Calculated properties

When Ga3NPSb (P1) is calculated with r²SCAN, the D(E) averaged from about 0.4 eV below to about 0.4 eV above EF is 0.097 states/eV per atom.

We ran r²SCAN on VRuAgAu (Pmmm) (remark: doubtful) and found that its D(E) averaged from about 0.2 eV below to about 0.2 eV above EF is 0.471 states/eV per atom, its Fermi velocity averaged over the Fermi surface is 3.232 10⁵ m/s, its spin polarisation of the electronic states near the Fermi level is 78.13 % and its max. atomic spin moment ms is 2.010 μ_B.